First-principles data

When the product complex of the gas-phase ligand exchange MoCp2Cl2 + BH3 → MoHCp2Cl + BH2Cl (singlet) is calculated with r2SCAN-D4//ωB97X-D3(BJ) (remark: not checked against measurements), the H_rel (298 K, separated reactants as zero) is -117.9 kJ mol⁻¹.
We ran PBE0-D3(BJ)//ωB97X-D3(BJ) (ωB97X-V for some structures) on the product complex for the gas-phase ligand-exchange reaction WHCl₄ + AlH₃ → WH₂Cl₃ + AlH₂Cl (in the doublet electronic state) (remark: not checked against measurements; strong spin-orbit coupling is left out) and found that its H_rel (298 K, separated reactants as zero) is -232.6 kJ mol⁻¹.
We ran PBE0-D3(BJ)//ωB97X-D3(BJ) on the product complex for the gas-phase protonolysis reaction WCl₄F + HF → WCl₃F₂ + HCl (in the doublet electronic state) (remark: not checked against measurements; strong spin-orbit coupling is left out) and found that its H_rel (298 K, separated reactants as zero) is -43.8 kJ mol⁻¹.
We ran r2SCAN-D4//ωB97X-D3(BJ) on the product complex for the gas-phase ligand-exchange reaction WBr₅ + AlCl₃ → WBr₄Cl + AlBrCl₂ (in the doublet electronic state) (remark: not checked against measurements; strong spin-orbit coupling is left out) and found that its H_rel (298 K, separated reactants as zero) is -93.6 kJ mol⁻¹.
We ran PBE0-D3(BJ)//ωB97X-D3(BJ) on the association complex formed by SiH₂F₂ and BH₃ in the gas phase before they exchange ligands to yield SiH₃F and BH₂F (spin multiplicity 1) (remark: not checked against measurements) and found that its H_rel (298 K, separated reactants as zero) is -83.7 kJ mol⁻¹.
We ran PBE0-D3(BJ)//ωB97X-D3(BJ) on the reactant adduct of the vapor-phase abstraction step YCl₃ + CH₃ → YCl₂ + CH₃Cl (in the doublet electronic state) (remark: not checked against measurements) and found that its H_rel (298 K, separated reactants as zero) is -51.3 kJ mol⁻¹.
We ran PW6B95-D3(BJ)//ωB97X-D3(BJ) on the reactant complex of the gas-phase oxidative addition Rh(acac) + SiHCl3 → RhH(SiCl3)(acac) (triplet; acac: acetylacetonate) (remark: not checked against measurements; a ground state's spin is unsure) and found that its H_rel (298 K, separated reactants as zero) is -80.8 kJ mol⁻¹.
We ran ωB97M-V//ωB97X-D3(BJ) on the product complex for the gas-phase ligand-exchange reaction Ga(CH₃)F₂ + Al(CH₃)₃ → Ga(CH₃)₂F + Al(CH₃)₂F (spin multiplicity 1) (remark: not checked against measurements) and found that its H_rel (298 K, separated reactants as zero) is -280.8 kJ mol⁻¹.